Simulation summary

| Crystal | Case | Functional | Remark | Result |
|---|---|---|---|---|
| α-cristobalite SiO₂(101) with 4.9 ≡Si-OH per nm² (one OH per surface Si bearing it) | etch step (*O)3SiF + HF(g) → (*O)2SiF2 + *OH (HF breaking the Si-O back bond), 1.63 nm² slab cell | rev-vdW-DF2//r²SCAN+rVV10 | not checked against measurements | E_ads of the reactant prior to reaction (more negative = stronger binding) -0.62 eV; reaction energy from the separated reactants to the product 0.24 eV; product energy relative to the isolated reactants, at the most favourable site found -0.35 eV |
| Si(111):H (1 H per top Si) | etch step (*Si)GeH3 + H(g) → *Si• + GeH4(g) (H• breaking the last Ge-Si back bond, from the Ge side), A_cell = 1.15 nm² | RPBE//r²SCAN+rVV10 | not checked against measurements | E_ads = E(surface + reactant) − E(surface) − E(reactant) 0.07 eV; E(separated products) − E(separated reactants) -1.17 eV; energy of the adsorbed products relative to the separated reactants -1.10 eV; E_des of the gaseous product -0.07 eV |